Compound & System & Method & Remark & Energy of reaction with all species adsorbed separately [eV] \\
\hline
decomposition of surface-bound C$_2$H$_5$ to surface-bound C$_2$H$_4$ and hydrogen adatom on Mo(321) & - & rev-vdW-DF2 & not checked against measurements & -0.42 \\
reaction Ru(cymene)* + O* → Ru(cyclo[C(CH(CH3)2)CHCHC(CH2)CHCH])* + OH* on Ru(0001) & cymene: p-cymene & RPBE//rev-vdW-DF2 & this method puts whole depositions too far uphill & 1.28 \\